Calculated properties

1. SF4 adsorbed on Si(100)-(2×1), with one Cl on each dimer atom, coverage 0.85 per nm², intact: r2SCAN+rVV10 (remark: at best metastable, as a reacted form is lower in r2SCAN+rVV10) shortest nonbonded distance from adsorbate S to surface Cl 3.68 Å, largest change in S-F bond length on adsorption 0.106 Å